Within RPBE + defect scattering theory, HfAl (Cmcm) (remark: not checked against measurements) is found to have a residual resistivity per at.% excess Hf in the dilute limit, with Hf_Al antisite defects of 32.9 μΩ cm and a residual resistivity per at.% excess Al in the dilute limit, with Al_Hf antisite defects of 30.7 μΩ cm.